Calculated properties

Compound	Symmetry	Case	Functional	Remark	Result	lab value
InNiO3	Pnma	(001) surface plane, 10.2 Å thick film	BEEF-vdW	-	net moment 0.2 μB per atom	-
K2TlSbCl6	R3	Bi replacing Sb (BiSb), substitution level 1/4	DFT-r2SCAN	-	calculated widest gap near the Fermi level 3.032 eV; calculated gap between filled and empty levels 3.032 eV	-
NbNi	P4/mmm	(110) surface plane, 3.8 Å thick film	DFT-r2SCAN	-	density of states within about 0.2 eV of the Fermi level 1.079 states/eV per atom	-
MnCo3	I4/mmm	-	DFT-PBEsol	doubtful	density of states within about 0.2 eV of the Fermi level 1.262 states/eV per atom; shear modulus (Hill average) 155.3 GPa; Young's modulus (Hill average) 372.7 GPa; elastic constant C11 338.4 GPa; elastic constant C12 135.7 GPa; elastic constant C13 145.1 GPa	-
CdAs2	I4122	Bi substituting for Cd, 1 in 8	DFT-HSE06	-	calculated widest gap near the Fermi level 0.347 eV; calculated gap between filled and empty levels 0.000 eV	undoped CdAs2 (I4122): band gap 1.0 eV (approximate value, crystalline)
KNaZn3O4	Cm	neutral missing Zn atom (VZn) (site 3 of 3), supercell of 27 atoms	AM05	-	calculated widest gap near the Fermi level 1.631 eV; calculated gap between filled and empty levels 0.000 eV	-
BeZnS2	Pna2_1	(100) surface plane, 6.2 Å thick film	r2SCAN+D3(BJ)	-	ionization potential 6.5 eV	-
Ta2W2S3Se5	P3m1	neutral W vacancy (site 2 of 2), 48-atom cell	r2SCAN-L	-	density of states within about 0.4 eV of the Fermi level 0.492 states/eV per atom	-
Fe3Al	P6_3/mmc	(10-11) surface plane, 9.0 Å thick film	DFT-r2SCAN	-	surface energy 2.3 J/m²	-
LaBiPbSnO6	R3	-	OFR2	-	hole mass (harmonic mean over directions) 2.930 m_e	-
Al3AsSb2	I-4m2	-	PBEsol+D3	doubtful: it includes the strain energy of another functional's geometry	energy of formation -0.2 eV per atom	-
Nb5Se4	I4/m	Zr substituting for Nb (12-fold site), 1 in 15	GFN1-xTB (tight binding)	-	density of states within about 0.4 eV of the Fermi level 1.471 states/eV per atom	-
HfTiV2N4	R3m	(11-20) surface plane, 6.0 Å thick film	MGGAC	-	density of states within about 0.2 eV of the Fermi level 0.542 states/eV per atom	-
Mn3CuFe2Ge6	C2/m	-	DFT-r2SCAN	-	density 7.135 g/cm³; mean distance to the nearest neighbour 2.481 Å; lattice constant a 10.04 Å; lattice constant b 8.198 Å; lattice constant c 5.071 Å; β of the conventional cell 120.1 °	-
Ti2VMo5N4	Pmm2	-	DFT-r2SCAN	-	lattice constant a 4.191 Å; lattice constant b 4.236 Å; lattice constant c 7.954 Å	-
Ca2Pb	Pnma	(100) surface, 18.4 Å film	HSEsol	-	calculated band gap 0.4 eV	bulk Ca2Pb (PbCl2 type, Pnma): band gap 0.46 eV
Mg4AgIn5	P4/mmm	(110) surface plane, 9.1 Å thick film	DFT-r2SCAN	-	work function 4.1 eV	-
MnNiN2	I-42d	-	DFT-PBEsol	-	calculated band gap 0.0 eV	-
TaNb3Co8	P3m1	neutral Nb vacancy (next to 12 Co and 4 Nb), 36-atom cell	DFT-r2SCAN	-	density of states within about 0.4 eV of the Fermi level 1.121 states/eV per atom; spin polarisation near the Fermi level -20.08 %; net spin moment of the cell 42.01 μB; largest spin moment on one atom 1.794 μB	-
Cd7ZnSeTe7	Cm	P replacing Te (PTe) (site 3 of 7), substitution level 1/21	DFT-PBEsol	-	substitution energy 1.4 eV	-
KRbCo4Se4	Cmmm	-	PBEsol+DMFT	-	largest lasting moment of a d shell in the paramagnet 0.652 μB; largest instantaneous moment of a d shell 1.583 μB; mass enhancement of the quasiparticles 1.890	-
La3Pt2CuIn3	P31m	Sr replacing La (SrLa), substitution level 1/9	DFT-r2SCAN	-	substitution energy 0.8 eV	-
CoSe2	C2/m	(100) surface plane, 8.8 Å thick film	DFT (LDA)	-	work function 5.4 eV	-
Sr5Mg4Zn	P4/mmm	(101) surface, 11.9 Å film	DFT-PBEsol	-	density of states within about 0.2 eV of the Fermi level 0.972 states/eV per atom	-
YGaI4	C2/m	sheet, 1 layer	TASK	-	electron affinity 3.1 eV	-
Mg2ZrPt3	P-3m1	neutral Zr-on-Pt antisite (ZrPt) (next to 4 Mg and 4 Zr), relative to the pure elements, supercell of 36 atoms	DFT-PBEsol	-	defect formation energy 2.5 eV	-
MgVN2	R-3m	(10-10) surface, 5.8 Å film	PBEsol+DMFT	-	largest lasting moment of a d shell in the paramagnet 1.211 μB; largest instantaneous moment of a d shell 2.068 μB; mass enhancement of the quasiparticles 1.851	-
Rb2As2SSe3	P1	-	r2SCAN+rVV10	-	calculated widest gap near the Fermi level 1.706 eV; calculated gap between filled and empty levels 1.706 eV	-
Mg3Ag4Al	R-3m	Zn substituting for Al, 1 in 4	DFT-HSE06	-	density of states within about 0.4 eV of the Fermi level 0.237 states/eV per atom	-
KSrBr3	Cmcm	(110) surface plane, 12.6 Å thick film	DFT-PBEsol	-	ionization potential 6.4 eV	-
KIBr2	R-3m	Se substituting for Br, 1 in 14	r2SCAN+rVV10	-	net spin moment of the cell 1 μB; largest spin moment on one atom 0.356 μB	-
MgAgCu2	I-4m2	neutral Cu-on-Ag antisite, 32-atom cell	DFT-r2SCAN	-	mean outward shift of the defect site's first shell of neighbours -0.065 Å; largest shift of a host atom 0.093 Å	-